1. CaAu6Ga [P4/mmm]: r²SCAN (remark: elastically unstable) crystallographic density Dx 13.2 g/cm3
2. LiBaNpF8 [I-4]: r²SCAN energy offset ΔE to the next same-spin valence band 0.23 eV, splitting between the highest spin-up and highest spin-down valence states 1.79 eV
3. Cs3NiF7 [P4/mbm]: r2SCAN with spin–orbit coupling valence-band spin splitting 0.00 meV, k-linear spin-splitting coefficient of the valence band 0.00 eV Å, SOC-induced conduction-band spin splitting 0.00 meV, k-linear conduction-band spin-splitting coefficient 0.00 eV Å
4. La2Rh5GaB2 [P4/mbm]: r²SCAN unscreened plasma frequency 4.02 eV, √⟨v_F²⟩ 5.18 ×10⁵ m/s, bulk resistivity × electron mean free path 16.7 ×10⁻¹⁶ Ω m², lowest Drude plasma frequency 3.66 eV, ωp,max 4.66 eV, ρλ along the most favorable axis 10.7 ×10⁻¹⁶ Ω m²
5. RbMnSbI6 [P312]: r2SCAN+U+rVV10 me* (∥ ab) 1.3 mₑ, electron effective mass along c 0.95 mₑ
6. CaMn2(P2O7)2 [P1]: r2SCAN+U me* (DOS) 9.9 mₑ, effective density of states in the conduction band at room temperature 7.8e+20 cm⁻³, spacing of the two lowest conduction bands in the spin channel of the CBM 0.01 eV, effective mass of a hole (m*h) 22 mₑ, density-of-states mass md* for holes 9.0 mₑ, hole effective density of states (Nv) at room temperature 6.8e+20 cm⁻³
7. CaCuO2 [P4/mmm]: HSE06 highest Cu on-site moment magnitude within atom-centered spheres 0.64 μB; vs experimental value: ordered moment 0.51 μB (for Cu)
8. YHfNi2Al4 [Amm2]: r²SCAN imaginary part of the dielectric constant due to interband transitions at 0.5 eV 20, imaginary part of the dielectric constant due to interband transitions at 0.75 eV 23, imaginary part of the dielectric constant due to interband transitions at 1 eV 30, imaginary part of the dielectric constant due to interband transitions at 1.25 eV 36, imaginary part of the dielectric constant due to interband transitions at 1.5 eV 31, imaginary part of the dielectric constant due to interband transitions at 2 eV 22
9. maldonite (Au2Bi): r²SCAN C_abs/V of a small sphere in water (400–700 nm) 9.0 μm²/μm³, C_abs/V of a small sphere in water (700–1350 nm) 4.3 μm²/μm³
10. Zn2ZrF8 [C2/m]: r²SCAN modulus of rigidity (G) 25.6 GPa, Young's modulus 68.7 GPa, Poisson's ratio 0.34, crystallographic density Dx 4.45 g/cm3, bulk modulus 66.0 GPa, universal anisotropy index A^U 2.5
11. NaEuBO3 [C2/m]: r²SCAN hole effective density of states (Nv) at room temperature 1.3e+21 cm⁻³, energy offset ΔE to the next same-spin valence band 0.00 eV
12. NiAuSn2 [Pmmn]: r²SCAN imaginary part of the dielectric constant due to interband transitions at 0.5 eV 71, imaginary part of the dielectric constant due to interband transitions at 0.75 eV 58, imaginary part of the dielectric constant due to interband transitions at 1 eV 48, imaginary part of the dielectric constant due to interband transitions at 1.25 eV 37, imaginary part of the dielectric constant due to interband transitions at 1.5 eV 26, imaginary part of the dielectric constant due to interband transitions at 2 eV 19
13. K2Na2NpO4 [C2/m]: r²SCAN magnetic moment 0.0 Bohr magnetons per atom
14. LiGeNbO5 [Pnma]: r²SCAN elastic stiffness constant C44 58.6 GPa, elastic stiffness constant C55 60.3 GPa, elastic stiffness constant C66 33.7 GPa
15. Rb2TaTe3 [P-1]: r2SCAN+rVV10 occupation n_5p per Te atom 4.7, centre of gravity of the occupied Te 5p states with respect to the top of the valence band -2.14 eV
16. CaNi4Si2 [I4/mcm]: r²SCAN C_abs/V of a small sphere in water (400–700 nm) 23 μm²/μm³, C_abs/V of a small sphere in water (700–1350 nm) 6.3 μm²/μm³